formula & system & functional & remark & result \\
\hline
amorphous In-Ga oxide (In:Ga = 3:1) & O atom (neighbours In at 2.06 Å (which has 6 O), In at 2.06 Å (5 O), In at 2.17 Å (6 O)), defect-free, quenched sample 8 & r²SCAN & not checked against measurements; a learned potential made the glass & initial-state ΔBE(O 1s) vs. the O mean in the defect-free film -0.54 eV \\
In-Zn-O in the amorphous phase (In:Zn at. ratio 1:1) & O atom (neighbours Zn at 1.93 Å (which has 4 O), Zn at 1.97 Å (3 O), In at 2.21 Å (5 O), In at 2.49 Å (5 O); 2.77 Å from the defect) at an O vacancy with one H 2.2 Å away (charge -1; as H on metal; the missing O was bonded to 2 In and 1 Zn; the metals nearest to the vacant site are In at 1.6 Å, In at 1.8 Å, Zn at 2.3 Å, In at 3.2 Å and In at 3.3 Å) & r²SCAN & not checked against measurements; a learned potential made the glass; the structure isn't a minimum in HSE06; it may ionize in a larger cell; metals trap two of the electrons, and in HSE06 such forms are almost never as stable as charge +1; without the cell's charged background, about 0.2 eV higher per unit of positive charge; with the core hole its sign may differ & initial-state ΔBE(O 1s) vs. the O mean in the defect-free film 0.21 eV; O 1s BE shift (initial state only, same atom, defective minus pristine) 0.36 eV \\
Ga-Zn-O in the amorphous phase (Ga:Zn at. ratio 5:1) & O atom (bonded to 2 Ga and 1 Zn; 2.92 Å from the defect) at interstitial H (charge -1; as a hydroxyl; nearest metals Zn at 2.5 Å, Ga at 2.5 Å, Ga at 2.5 Å, Ga at 2.6 Å and Ga at 2.8 Å) & r²SCAN & not checked against measurements; a learned potential made the glass; metals trap two of the electrons; includes a lasting rearrangement of the glass; without the cell's charged background, about 0.2 eV higher per unit of positive charge; with the core hole its sign may differ & initial-state ΔBE(O 1s) vs. the O mean in the defect-free film -0.53 eV; O 1s BE shift (initial state only, same atom, defective minus pristine) -0.36 eV \\
amorphous In-Ga-Zn oxide (In:Ga:Zn = 1:4:1) & O atom (bonded to 2 In and 1 Ga; 2.98 Å from the defect) at an O vacancy holding two H (charge +2; as one H on metal and a hydroxyl; the missing O was bonded to 1 In, 1 Ga and 1 Zn; nearest metals Ga at 2.0 Å, In at 2.2 Å, Zn at 2.2 Å, Ga at 3.2 Å and Ga at 3.8 Å) & r²SCAN & not checked against measurements; a learned potential made the glass; without the cell's charged background, about 0.2 eV higher per unit of positive charge; with the core hole its sign may differ & initial-state ΔBE(O 1s) vs. the O mean in the defect-free film 0.03 eV; O 1s BE shift (initial state only, same atom, defective minus pristine) -0.17 eV \\
Ga-Zn-O in the amorphous phase (Ga:Zn at. ratio 1:2) & O atom (bonded to 1 Ga and 3 Zn; 3.04 Å from the defect) at interstitial H (charge +1; as a hydroxyl; nearest metals Ga at 2.4 Å, Zn at 2.5 Å, Zn at 2.6 Å, Zn at 2.8 Å and Ga at 2.9 Å) & r²SCAN & not checked against measurements; a learned potential made the glass; includes a lasting rearrangement of the glass; without the cell's charged background, about 0.2 eV higher per unit of positive charge; with the core hole its sign may differ & initial-state ΔBE(O 1s) vs. the O mean in the defect-free film 0.27 eV; O 1s BE shift (initial state only, same atom, defective minus pristine) -0.17 eV \\
a-In–Ga–Zn–O with cation ratio In:Ga:Zn = 1:2:1 & O atom (bonded to 2 Ga and 1 Zn; 3.48 Å from the defect) at an O vacancy (charge +2; the missing O was bonded to 1 In, 1 Ga and 1 Zn; nearest metals Zn at 2.4 Å, Ga at 2.8 Å, In at 2.9 Å, Ga at 3.1 Å and Ga at 3.2 Å) & r²SCAN & not checked against measurements; a learned potential made the glass; without the cell's charged background, about 0.2 eV higher per unit of positive charge; with the core hole its sign may differ & initial-state ΔBE(O 1s) vs. the O mean in the defect-free film 0.55 eV; O 1s BE shift (initial state only, same atom, defective minus pristine) 0.40 eV \\
In-Zn-O in the amorphous phase (In:Zn at. ratio 1:5) & O atom (bonded to 4 Zn; 2.89 Å from the defect) at an O vacancy (charge +2; the missing O was bonded to 4 Zn; nearest metals Zn at 1.9 Å, Zn at 1.9 Å, Zn at 2.1 Å, Zn at 2.3 Å and Zn at 3.4 Å) & r²SCAN & not checked against measurements; a learned potential made the glass; includes a lasting rearrangement of the glass; without the cell's charged background, about 0.2 eV higher per unit of positive charge; with the core hole its sign may differ & initial-state ΔBE(O 1s) vs. the O mean in the defect-free film 0.31 eV; O 1s BE shift (initial state only, same atom, defective minus pristine) 0.34 eV \\
In-Zn-O in the amorphous phase (In:Zn at. ratio 2:1) & O atom (bonded to 4 In; 2.16 Å from the defect) at interstitial H (charge -1; as a hydroxyl; nearest metals Zn at 2.3 Å, In at 2.5 Å, In at 2.7 Å, In at 2.8 Å and In at 2.9 Å) & r²SCAN & not checked against measurements; a learned potential made the glass; it may ionize in a larger cell; metals trap two of the electrons, and in HSE06 such forms are almost never as stable as charge +1; without the cell's charged background, about 0.2 eV higher per unit of positive charge; with the core hole its sign may differ & initial-state ΔBE(O 1s) vs. the O mean in the defect-free film -0.25 eV; O 1s BE shift (initial state only, same atom, defective minus pristine) -0.41 eV \\
a-In–Ga–Zn–O with cation ratio In:Ga:Zn = 2:1:1 & O atom (bonded to 1 In and 2 Ga; 3.89 Å from the defect) at an O vacancy holding one H (charge -1; as H on metal; the missing O was bonded to 1 In, 1 Ga and 1 Zn; nearest metals Ga at 1.5 Å, In at 1.9 Å, Zn at 2.4 Å, Ga at 3.4 Å and Ga at 3.6 Å) & r²SCAN & not checked against measurements; a learned potential made the glass; it may ionize in a larger cell; metals trap two of the electrons, and in HSE06 such forms are almost never as stable as charge +1; without the cell's charged background, about 0.2 eV higher per unit of positive charge; with the core hole its sign may differ & initial-state ΔBE(O 1s) vs. the O mean in the defect-free film 0.09 eV; O 1s BE shift (initial state only, same atom, defective minus pristine) 0.03 eV \\
a-In–Ga–Zn–O with cation ratio In:Ga:Zn = 1:3:6 & O atom (neighbours Zn at 1.90 Å (which has 4 O), Zn at 1.97 Å (4 O), In at 2.11 Å (6 O)), defect-free quenched configuration #8 & r²SCAN & not checked against measurements; a learned potential made the glass & initial-state ΔBE(O 1s) vs. the O mean in the defect-free film -0.87 eV \\
amorphous In-Ga oxide (In:Ga = 2:1) & O atom (neighbours Ga at 1.88 Å (which has 4 O), In at 2.22 Å (5 O), In at 2.26 Å (5 O); 3.93 Å from the defect) at an O vacancy holding one H (charge +1; as H on metal; the missing O was bonded to 4 In; nearest metals In at 2.0 Å, In at 2.3 Å, In at 2.4 Å, In at 2.5 Å and In at 3.3 Å) & r²SCAN & not checked against measurements; a learned potential made the glass; includes a lasting rearrangement of the glass; without the cell's charged background, about 0.2 eV higher per unit of positive charge; with the core hole its sign may differ & initial-state ΔBE(O 1s) vs. the O mean in the defect-free film -0.12 eV; O 1s BE shift (initial state only, same atom, defective minus pristine) -0.43 eV \\
In-Ga-O in the amorphous phase (In:Ga at. ratio 1:1) & O atom (bonded to 2 In and 1 Ga; 2.58 Å from the defect) at an O vacancy holding one H (charge -1; as H on metal; the missing O was bonded to 2 In and 1 Ga; nearest metals Ga at 1.5 Å, In at 1.8 Å, In at 2.3 Å, Ga at 3.0 Å and Ga at 3.3 Å) & r²SCAN & not checked against measurements; a learned potential made the glass; it may ionize in a larger cell; metals trap two of the electrons, and in HSE06 such forms are almost never as stable as charge +1; without the cell's charged background, about 0.2 eV higher per unit of positive charge; with the core hole its sign may differ & initial-state ΔBE(O 1s) vs. the O mean in the defect-free film -0.62 eV; O 1s BE shift (initial state only, same atom, defective minus pristine) -0.33 eV \\
a-In–Ga–Zn–O with cation ratio In:Ga:Zn = 2:3:1 & O atom (bonded to 2 In and 1 Ga; 3.10 Å from the defect) at an O vacancy holding one H (charge +1; as H on metal; the missing O was bonded to 2 In and 2 Ga; nearest metals Ga at 1.9 Å, In at 2.3 Å, Ga at 2.5 Å, In at 2.8 Å and Ga at 3.6 Å) & r²SCAN & not checked against measurements; a learned potential made the glass; without the cell's charged background, about 0.2 eV higher per unit of positive charge; with the core hole its sign may differ & initial-state ΔBE(O 1s) vs. the O mean in the defect-free film -0.38 eV; O 1s BE shift (initial state only, same atom, defective minus pristine) 0.13 eV \\
In-Zn-O in the amorphous phase (In:Zn at. ratio 5:1) & O atom (bonded to 2 In and 2 Zn; 2.85 Å from the defect) at interstitial H (charge -1; as H on metal; nearest metals In at 1.9 Å, In at 1.9 Å, In at 3.2 Å, In at 3.2 Å and In at 3.5 Å) & r²SCAN & not checked against measurements; a learned potential made the glass; usually not the lowest form at this charge; includes a lasting rearrangement of the glass; without the cell's charged background, about 0.2 eV higher per unit of positive charge; with the core hole its sign may differ & initial-state ΔBE(O 1s) vs. the O mean in the defect-free film -0.19 eV; O 1s BE shift (initial state only, same atom, defective minus pristine) 0.11 eV \\
a-In–Ga–Zn–O with cation ratio In:Ga:Zn = 2:1:2 & O atom (bonded to 1 Ga and 2 Zn; to 1 In, 1 Ga and 2 Zn without the defect; 2.59 Å from the defect) at interstitial H (charge -1; as a hydroxyl; nearest metals In at 2.6 Å, In at 2.6 Å, Zn at 2.8 Å, In at 2.9 Å and Zn at 3.1 Å) & r²SCAN & not checked against measurements; a learned potential made the glass; it may ionize in a larger cell; metals trap two of the electrons, and in HSE06 such forms are almost never as stable as charge +1; without the cell's charged background, about 0.2 eV higher per unit of positive charge; with the core hole its sign may differ & initial-state ΔBE(O 1s) vs. the O mean in the defect-free film -0.25 eV; O 1s BE shift (initial state only, same atom, defective minus pristine) -0.74 eV \\
amorphous-phase In2O3 & O atom (bonded to 4 In; 3.32 Å from the defect) at interstitial H (charge -1; as a hydroxyl; nearest metals In at 2.5 Å, In at 2.6 Å, In at 2.8 Å, In at 2.8 Å and In at 3.0 Å) & r²SCAN & not checked against measurements; a learned potential made the glass; it may ionize in a larger cell; metals trap two of the electrons, and in HSE06 such forms are almost never as stable as charge +1; includes a lasting rearrangement of the glass; without the cell's charged background, about 0.2 eV higher per unit of positive charge; with the core hole its sign may differ & initial-state ΔBE(O 1s) vs. the O mean in the defect-free film -0.05 eV; O 1s BE shift (initial state only, same atom, defective minus pristine) 0.04 eV \\
a-In–Ga–Zn–O with cation ratio In:Ga:Zn = 3:1:1 & O atom (bonded to 1 In, 1 Ga and 1 Zn; 2.81 Å from the defect) at an O vacancy holding one H (charge -1; as H on metal; the missing O was bonded to 2 In and 2 Zn; nearest metals Zn at 1.7 Å, In at 1.9 Å, Zn at 2.2 Å, In at 2.4 Å and Zn at 3.3 Å) & r²SCAN & not checked against measurements; a learned potential made the glass; it may ionize in a larger cell; metals trap two of the electrons, and in HSE06 such forms are almost never as stable as charge +1; without the cell's charged background, about 0.2 eV higher per unit of positive charge; with the core hole its sign may differ & initial-state ΔBE(O 1s) vs. the O mean in the defect-free film -0.04 eV; O 1s BE shift (initial state only, same atom, defective minus pristine) -0.04 eV \\
a-In–Ga–Zn–O with cation ratio In:Ga:Zn = 1:1:4 & O atom (bonded to 1 In and 3 Zn; 3.06 Å from the defect) at an O vacancy with one H 4.2 Å away (charge -1; as H on metal; the missing O was bonded to 4 Zn; the metals nearest to the vacant site are Zn at 1.5 Å, Zn at 1.7 Å, In at 2.1 Å, Zn at 2.7 Å and Zn at 3.3 Å) & r²SCAN & not checked against measurements; a learned potential made the glass; it may ionize in a larger cell; metals trap two of the electrons, and in HSE06 such forms are almost never as stable as charge +1; without the cell's charged background, about 0.2 eV higher per unit of positive charge; with the core hole its sign may differ & initial-state ΔBE(O 1s) vs. the O mean in the defect-free film -0.07 eV; O 1s BE shift (initial state only, same atom, defective minus pristine) 0.16 eV \\
In-Ga-O in the amorphous phase (In:Ga at. ratio 1:2) & O atom (bonded to 2 In and 2 Ga; to 1 In and 2 Ga without the defect; 2.43 Å from the defect) at an O vacancy holding one H (charge +1; as H on metal; the missing O was bonded to 3 Ga; nearest metals Ga at 1.7 Å, Ga at 1.9 Å, Ga at 2.2 Å, In at 3.2 Å and Ga at 3.7 Å) & r²SCAN & not checked against measurements; a learned potential made the glass; includes a lasting rearrangement of the glass; without the cell's charged background, about 0.2 eV higher per unit of positive charge; with the core hole its sign may differ & initial-state ΔBE(O 1s) vs. the O mean in the defect-free film 0.49 eV; O 1s BE shift (initial state only, same atom, defective minus pristine) 0.32 eV \\
a-In–Ga–Zn–O with cation ratio In:Ga:Zn = 4:1:1 & O atom (bonded to 3 In; 3.47 Å from the defect) at interstitial H (charge +1; as a hydroxyl; nearest metals Zn at 2.5 Å, In at 2.6 Å, In at 2.6 Å, In at 3.3 Å and Zn at 3.4 Å) & r²SCAN & not checked against measurements; a learned potential made the glass; without the cell's charged background, about 0.2 eV higher per unit of positive charge; with the core hole its sign may differ & initial-state ΔBE(O 1s) vs. the O mean in the defect-free film -0.35 eV; O 1s BE shift (initial state only, same atom, defective minus pristine) -0.07 eV \\
a-In–Ga–Zn–O with cation ratio In:Ga:Zn = 3:2:1 & O atom (bonded to 2 In and 2 Ga; 3.61 Å from the defect) at an O vacancy holding one H (charge -1; as H on metal; the missing O was bonded to 1 In, 1 Ga and 1 Zn; nearest metals In at 1.7 Å, Ga at 1.8 Å, Ga at 2.7 Å, Ga at 3.1 Å and In at 3.7 Å) & r²SCAN & not checked against measurements; a learned potential made the glass; metals trap two of the electrons, and in HSE06 such forms are almost never as stable as charge +1; includes a lasting rearrangement of the glass; without the cell's charged background, about 0.2 eV higher per unit of positive charge; with the core hole its sign may differ & initial-state ΔBE(O 1s) vs. the O mean in the defect-free film 0.37 eV; O 1s BE shift (initial state only, same atom, defective minus pristine) -0.11 eV \\
amorphous InGaZnO4 & O atom (bonded to 1 In, 1 Ga and 1 Zn; 3.39 Å from the defect) at an O vacancy with one H 3.4 Å away (charge -1; as H on metal; the missing O was bonded to 3 In and 1 Ga; the metals nearest to the vacant site are Ga at 1.5 Å, Zn at 1.9 Å, Ga at 2.2 Å, Zn at 3.2 Å and Ga at 3.3 Å) & r²SCAN & not checked against measurements; a learned potential made the glass; metals trap two of the electrons, and in HSE06 such forms are almost never as stable as charge +1; without the cell's charged background, about 0.2 eV higher per unit of positive charge; with the core hole its sign may differ & initial-state ΔBE(O 1s) vs. the O mean in the defect-free film -0.23 eV; O 1s BE shift (initial state only, same atom, defective minus pristine) -0.09 eV \\
Ga-Zn-O in the amorphous phase (Ga:Zn at. ratio 1:5) & O atom (bonded to 4 Zn; 3.09 Å from the defect) at interstitial H (charge -1; as a hydroxyl; nearest metals Zn at 2.2 Å, Zn at 2.4 Å, Zn at 2.4 Å, Zn at 2.4 Å and Zn at 2.8 Å) & r²SCAN & not checked against measurements; a learned potential made the glass; it may ionize in a larger cell; metals trap two of the electrons, and in HSE06 such forms are almost never as stable as charge +1; includes a lasting rearrangement of the glass; without the cell's charged background, about 0.2 eV higher per unit of positive charge; with the core hole its sign may differ & initial-state ΔBE(O 1s) vs. the O mean in the defect-free film -0.05 eV; O 1s BE shift (initial state only, same atom, defective minus pristine) -0.01 eV \\
a-In–Ga–Zn–O with cation ratio In:Ga:Zn = 1:3:2 & O atom (neighbours Ga at 1.91 Å (which has 5 O), Ga at 1.92 Å (4 O), Zn at 1.97 Å (4 O), Ga at 2.28 Å (5 O); 3.67 Å from the defect) at interstitial H (charge -1; as H on metal; nearest metals Ga at 1.8 Å, Zn at 1.8 Å, Zn at 2.8 Å, In at 2.9 Å and Ga at 3.1 Å) & r²SCAN & not checked against measurements; a learned potential made the glass; usually not the lowest form at this charge; without the cell's charged background, about 0.2 eV higher per unit of positive charge; with the core hole its sign may differ & initial-state ΔBE(O 1s) vs. the O mean in the defect-free film -0.60 eV; O 1s BE shift (initial state only, same atom, defective minus pristine) -0.44 eV \\
Ga-Zn-O in the amorphous phase (Ga:Zn at. ratio 1:1) & O atom (bonded to 1 Ga and 3 Zn; 3.61 Å from the defect) at an O vacancy (charge +2; the missing O was bonded to 3 Ga; nearest metals Ga at 1.8 Å, Ga at 2.2 Å, Ga at 2.5 Å, Zn at 2.9 Å and Zn at 3.8 Å) & r²SCAN & not checked against measurements; a learned potential made the glass; includes a lasting rearrangement of the glass; without the cell's charged background, about 0.2 eV higher per unit of positive charge; with the core hole its sign may differ & initial-state ΔBE(O 1s) vs. the O mean in the defect-free film 0.11 eV; O 1s BE shift (initial state only, same atom, defective minus pristine) -0.18 eV \\
a-In–Ga–Zn–O with cation ratio In:Ga:Zn = 2:1:3 & O atom (bonded to 2 In and 2 Zn; 3.96 Å from the defect) at interstitial H (charge +1; as a hydroxyl; nearest metals Zn at 2.2 Å, Zn at 2.4 Å, Zn at 2.4 Å, Zn at 2.5 Å and Zn at 3.2 Å) & r²SCAN & not checked against measurements; a learned potential made the glass; includes a lasting rearrangement of the glass; without the cell's charged background, about 0.2 eV higher per unit of positive charge; with the core hole its sign may differ & initial-state ΔBE(O 1s) vs. the O mean in the defect-free film 0.19 eV; O 1s BE shift (initial state only, same atom, defective minus pristine) 0.03 eV \\
a-In–Ga–Zn–O with cation ratio In:Ga:Zn = 2:2:1 & O atom (of a hydroxyl; neighbours In at 2.17 Å (which has 5 O), In at 2.28 Å (6 O); H at 0.970 Å; 0.97 Å from the defect) at interstitial H (charge -1; as a hydroxyl; nearest metals In at 2.6 Å, Ga at 2.7 Å, In at 2.8 Å, Ga at 2.8 Å and In at 2.8 Å) & r²SCAN & not checked against measurements; a learned potential made the glass; metals trap two of the electrons, and in HSE06 such forms are almost never as stable as charge +1; includes a lasting rearrangement of the glass; without the cell's charged background, about 0.2 eV higher per unit of positive charge; with the core hole its sign may differ & initial-state ΔBE(O 1s) vs. the O mean in the defect-free film 0.29 eV; O 1s BE shift (initial state only, same atom, defective minus pristine) 0.73 eV \\
In-Ga-O in the amorphous phase (In:Ga at. ratio 1:5) & O atom (bonded to 2 In and 2 Ga; 2.80 Å from the defect) at interstitial H (charge +1; as a hydroxyl; nearest metals Ga at 2.5 Å, In at 2.6 Å, Ga at 2.6 Å, Ga at 2.7 Å and In at 2.8 Å) & r²SCAN & not checked against measurements; a learned potential made the glass; without the cell's charged background, about 0.2 eV higher per unit of positive charge; with the core hole its sign may differ & initial-state ΔBE(O 1s) vs. the O mean in the defect-free film 1.08 eV; O 1s BE shift (initial state only, same atom, defective minus pristine) 0.20 eV \\
a-In–Ga–Zn–O with cation ratio In:Ga:Zn = 4:2:3 & O atom (bonded to 4 In; 2.87 Å from the defect) at an O vacancy holding one H (charge -1; as H on metal; the missing O was bonded to 1 In, 1 Ga and 2 Zn; nearest metals Ga at 1.7 Å, Zn at 1.9 Å, Zn at 1.9 Å, In at 2.6 Å and Ga at 3.2 Å) & r²SCAN & not checked against measurements; a learned potential made the glass; metals trap two of the electrons, and in HSE06 such forms are almost never as stable as charge +1; without the cell's charged background, about 0.2 eV higher per unit of positive charge; with the core hole its sign may differ & initial-state ΔBE(O 1s) vs. the O mean in the defect-free film -0.03 eV; O 1s BE shift (initial state only, same atom, defective minus pristine) -0.03 eV \\
Ga-Zn-O in the amorphous phase (Ga:Zn at. ratio 2:1) & O atom (bonded to 1 Ga and 2 Zn; 2.39 Å from the defect) at an O vacancy holding one H (charge -1; as H on metal; the missing O was bonded to 2 Ga and 2 Zn; nearest metals Ga at 1.6 Å, Ga at 2.1 Å, Zn at 2.4 Å, Zn at 3.3 Å and Zn at 3.4 Å) & r²SCAN & not checked against measurements; a learned potential made the glass; metals trap two of the electrons; includes a lasting rearrangement of the glass; without the cell's charged background, about 0.2 eV higher per unit of positive charge; with the core hole its sign may differ & initial-state ΔBE(O 1s) vs. the O mean in the defect-free film -0.14 eV; O 1s BE shift (initial state only, same atom, defective minus pristine) 0.45 eV \\
a-In–Ga–Zn–O with cation ratio In:Ga:Zn = 10:1:1 & O atom (bonded to 3 In and 1 Ga; 3.14 Å from the defect) at interstitial H (charge -1; as H on metal; nearest metals In at 1.8 Å, Ga at 2.3 Å, In at 2.9 Å, In at 2.9 Å and In at 3.7 Å) & r²SCAN & not checked against measurements; a learned potential made the glass; usually not the lowest form at this charge; without the cell's charged background, about 0.2 eV higher per unit of positive charge; with the core hole its sign may differ & initial-state ΔBE(O 1s) vs. the O mean in the defect-free film 0.28 eV; O 1s BE shift (initial state only, same atom, defective minus pristine) -0.02 eV \\